DFT results

Crystal, System, Functional, Remark, Thermochemical threshold E_th(0 K) [eV]
gas-phase dissociative electron attachment e⁻ + Ir(acac)(C4H6) → Ir(C4H6) + acac⁻, "acac: acetylacetonato, ligand: butadiene", B2GP-PLYP-D3(BJ)//ωB97X-D3(BJ), not checked against measurements, 2.61
gas-phase dissociative ionization e⁻ + Ir(EtCp)(cod) → Ir(cod) + EtCp⁺ + 2 e⁻, "cod: 1,5-cyclooctadiene", PBE0-D3(BJ)//ωB97X-D3(BJ), not checked against measurements; a ground state's spin is unsure, 12.78
the gas-phase dissociative ionization e⁻ + Al(SiH3)Cl2 → AlCl2 + SiH3⁺ + 2 e⁻, -, B2GP-PLYP-D3(BJ)//ωB97X-D3(BJ), not checked against measurements, 10.99
process MoOI₂(g) + e⁻ → MoOI(g) + I⁺(g) + 2e⁻, -, ωB97M-V//ωB97X-D3(BJ), "not checked against measurements; includes a large, rough spin-orbit shift", 13.34
the gas-phase dissociative ionization e⁻ + Mo(MeCp)(CO)(NO) → Mo(MeCp)(NO) + CO⁺ + 2 e⁻, -, PBE0-D3(BJ)//ωB97X-D3(BJ), not checked against measurements; the double hybrid and the other functionals disagree; a ground state's spin is unsure, 16.17
the gas-phase dissociative electron attachment e⁻ + Rh(CO)(PMe3) → Rh(PMe3)⁻ + CO, -, PBE0-D3(BJ)//ωB97X-D3(BJ), not checked against measurements, 1.68
gas-phase ion-pair formation e⁻ + InMe2I → InMe2⁺ + I⁻ + e⁻, -, PBE0-D3(BJ)//ωB97X-D3(BJ), not checked against measurements, 6.03
gas-phase electron-impact dissociative ionization Sc(SiH₃)₃ + e⁻ → Sc(SiH₃)₂⁺ (rearranged) + SiH₃ + 2e⁻, -, B2GP-PLYP-D3(BJ)//ωB97X-D3(BJ), not checked against measurements, 8.48
the gas-phase ion-pair formation e⁻ + CoH2F → CoHF⁺ + H⁻ + e⁻, -, r2SCAN-D4//ωB97X-D3(BJ), "not checked against measurements; a ground state's spin is unsure; a species has a lower, rearranged form", 10.57
"F⁻ formation from gaseous ClO₃F by electron-induced ion-pair dissociation, leaving ClO₃⁺", -, ωB97M-V//ωB97X-D3(BJ), not checked against measurements, 10.46
the gas-phase dissociative ionization e⁻ + SnMeI → SnI + CH3⁺ + 2 e⁻, -, r2SCAN-D4//ωB97X-D3(BJ), not checked against measurements, 12.24
reaction SiH₃OO(g) + e⁻ → SiH₃O⁻(g) + O(g), parent molecule: silylperoxyl radical, r2SCAN-D4//ωB97X-D3(BJ), not checked against measurements, -0.38
the gas-phase dissociative electron attachment e⁻ + MoF2Cl2 → MoFCl2⁻ + F, -, B2GP-PLYP-D3(BJ)//ωB97X-D3(BJ), not checked against measurements, 2.54
gas-phase dissociative electron attachment e⁻ + InCl2(OEt) → InCl2⁻ + OEt, -, ωB97M-V//ωB97X-D3(BJ), not checked against measurements; a structure keeps a stray imaginary mode, -0.45
gas-phase dissociative ionization e⁻ + Rh(Me-amd)(CO)2 → Rh(Me-amd)(CO)⁺ + CO + 2 e⁻, "Me-amd: N,N'-dimethylacetamidinato", B2GP-PLYP-D3(BJ)//ωB97X-D3(BJ), not checked against measurements, 9.34
gas-phase dissociative electron attachment e⁻ + SiCl2(OtBu) → SiCl2⁻ + OtBu, -, B2GP-PLYP-D3(BJ)//ωB97X-D3(BJ), not checked against measurements, 2.06